Formula, System, Functional, Remark, net Mo deposition per ALD cycle at 300 °C [atoms/nm²]
"thermal ALD of Mo on Mo(111) from Mo(PhEt)2, then O2", "doses: 10 Pa for 2 s then 100 Pa for 10 s, with 5 s purges, PhEt: ethylbenzene", a mean-field microkinetic model on optB88-vdW//rev-vdW-DF2 (worse than guessing on published processes), "this model missed its lab check; the growth of metal is probably false, as such processes give oxides; the precursor already loosens a ligand as it lands; the model has no sink for the precursor's carbon, so any that stays limits growth; saturation is unsure, as dense layers rebuild the surface; unlimited, CVD-like growth from an endless supply of gas, with solid MoO2 favoured", 42